Computed values

crystal	space group	case	method	remark	result
Sc2Bi3SbTe9	P1	neutral Te-on-Sc antisite (site 2 of 2), 30-atom cell, from the pure elements	HSE06+D3(BJ)	doubtful: it includes the strain energy of another functional's geometry	formation energy 4.21 eV
Ti3Rh2In3	P-62m	-	r2SCAN	-	lattice constant a 7.276 Å; lattice constant c 3.070 Å
(11$\bar{2}$0)-oriented hexagonal MoVN$_{2}$ surface	P$\bar{6}$m2, No. 187	5.6 Å film	r2SCAN+D3(BJ)-ATM	-	work function 4.40 eV
tetragonal Ni$_{4}$La$_{2}$GeSi$_{3}$	P$\bar{4}$m2, No. 115	-	MVS	-	density of states within about 0.4 eV of the Fermi level 0.619 states/eV per atom